Crystal  System  Theory  Remark  Result
hydroxyl-covered (0001) face of alpha-Al2O3 with 15.3 bridged OH groups/nm²  band of the O-H stretch of OH bonded to two Al (the higher in wavenumber of 2 such; 2 modes per cell) at the reacting site before the step O-H* + HfCl4 → O-HfCl3* + HCl, 1.4 nm² surface cell  rev-vdW-DF2  -  average interatomic distance in the bonds that stretch 0.968 angstrom
amorphous InGaZnO_x (In/Ga/Zn molar ratio 1/3/6)  Ga atom (neighbours O at 1.83, 1.83 and 1.85 Å; H at 1.69 Å; nearest metal Zn at 3.02 Å; 1.69 Å from the defect) at an O vacancy holding one H (charge 0; as H on metal; the missing O was bonded to 1 Ga and 3 Zn; nearest metals Zn at 1.8 Å, Ga at 1.9 Å, Zn at 2.2 Å, Zn at 2.7 Å and Zn at 3.5 Å)  r2SCAN meta-GGA  a learned potential made the glass; it may ionize in a larger cell; this form is never the stable one in HSE06  s contribution to the local spin moment in the PAW sphere 0.015 electrons; spin-up minus spin-down p occupancy of the atom's PAW sphere 0.025 electrons; nd↑ − nd↓ in the atom's PAW sphere 0.005 electrons